Computed values

monoclinic Cs₂KCr₃Te₆ [C2/m] by vdW-DF-cx (remark: doubtful: it includes the strain energy of another functional's geometry) → enthalpy of mixing ΔH_mix from the R3̄m end members CsCrTe₂ and KCrTe₂ 7.682 meV/atom
CsK2Cr3Te6 [C2/m] by HSE (remark: doubtful: it includes the strain energy of another functional's geometry) → enthalpy of mixing ΔH_mix from the R3̄m end members CsCrTe₂ and KCrTe₂ 9.126 meV/atom